monoclinic BaFe2(P2O7)2 (space group C2/c, no. 15); r2SCAN+U; mean onsite force constant of the barium atoms: 76 N/m; mean onsite force constant of the iron atoms: 254 N/m; mean onsite force constant of the phosphorus atoms: 1011 N/m; mean onsite force constant of the oxygen atoms: 362 N/m
orthorhombic BaGa2O3S (space group Imm2, no. 44); DFT (r2SCAN); mean onsite force constant of the barium atoms: 75 N/m; mean onsite force constant of the gallium atoms: 330 N/m; mean onsite force constant of the oxygen atoms: 216 N/m; mean onsite force constant of the sulfur atoms: 151 N/m
orthorhombic CaAlO(BO3) (space group Ccc2, no. 37); DFT (r2SCAN); mean onsite force constant of the calcium atoms: 133 N/m; mean onsite force constant of the aluminum atoms: 477 N/m; mean onsite force constant of the boron atoms: 641 N/m; mean onsite force constant of the oxygen atoms: 337 N/m
monoclinic V3WSe8 (space group Cm, no. 8); r2SCAN+rVV10; mean onsite force constant of the vanadium atoms: 219 N/m; mean onsite force constant of the tungsten atoms: 302 N/m; mean onsite force constant of the selenium atoms: 155 N/m
cubic Ti7NbN8 (space group Fm-3m, no. 225); DFT (r2SCAN); mean onsite force constant of the titanium atoms: 177 N/m; mean onsite force constant of the niobium atoms: 238 N/m; mean onsite force constant of the nitrogen atoms: 234 N/m
cubic Ca6ZrSe8 (space group Fm-3m, no. 225); r2SCAN+rVV10; mean onsite force constant of the calcium atoms: 83 N/m; mean onsite force constant of the zirconium atoms: 137 N/m; mean onsite force constant of the selenium atoms: 94 N/m
cubic perovskite strontium nickelate; r2SCAN+U; mean onsite force constant of the strontium atoms: 90 N/m; mean onsite force constant of the nickel atoms: 243 N/m; mean onsite force constant of the oxygen atoms: 95 N/m
monoclinic AlV3O9 (space group C2/c, no. 15); DFT (r2SCAN); mean onsite force constant of the aluminum atoms: 255 N/m; mean onsite force constant of the vanadium atoms: 793 N/m; mean onsite force constant of the oxygen atoms: 276 N/m
C6H5O2N (space group P-1); r2SCAN+rVV10; mean onsite force constant of the carbon atoms: 819 N/m; mean onsite force constant of the hydrogen atoms: 212 N/m; mean onsite force constant of the oxygen atoms: 462 N/m; mean onsite force constant of the nitrogen atoms: 656 N/m
SrCaZnAs2 (space group Cmc21); r2SCAN+rVV10; mean onsite force constant of the strontium atoms: 69 N/m; mean onsite force constant of the calcium atoms: 94 N/m; mean onsite force constant of the zinc atoms: 77 N/m; mean onsite force constant of the arsenic atoms: 106 N/m
CaTi2O5 (space group Pmmn); DFT (r2SCAN); mean onsite force constant of the calcium atoms: 104 N/m; mean onsite force constant of the titanium atoms: 502 N/m; mean onsite force constant of the oxygen atoms: 228 N/m
rock-salt ScS (space group Fm-3m); DFT (r2SCAN); mean onsite force constant of the scandium atoms: 92 N/m; mean onsite force constant of the sulfur atoms: 150 N/m